In2S3 [I41/amd]; DFT-r2SCAN; formation energy -0.77 eV/atom [lab value: formation enthalpy = -356 kJ/mol]
CaPd5C3 [P3]; DFT-r2SCAN; formation energy -0.19 eV/atom